DFT results

crystal	symmetry	system	method	atomic volume [Å³ per atom]
SnHfO4	#14	-	SevenNet-l3i5 (machine-learned potential)	13
MoVN2	#164	-	r²SCAN	9
Pt3RuGeSi3	#6	-	PET-OMat-S (machine-learned potential)	15
Sc5In3N8	Pmm2	+0.8% uniaxial strain along [010]	GGA-PBE	12
Ru5Pt3	P-6m2	-1% biaxial strain in the (0001) plane	MACE-MPA-0 (machine-learned potential)	14
SnHfS4	#156	(0001) biaxial strain, ε = -1%	PBE+D3(BJ)	22
W2SeTe3	#156	(0001) biaxial strain, ε = +1.2%	LDA	23
Mo2TaN3	#187	under uniaxial strain of +2% in the [0001] direction	GGA-PBEsol	10
CuPt	#123	-	MEAM (force field)	14
SbNbSe4	#65	-	LDA	26
W3Mo5N8	P-6m2	at 8 GPa	GGA-PBEsol	10
GaIn3P4	#215	-	MACE-MPA-0+D3(BJ) (machine-learned potential)	24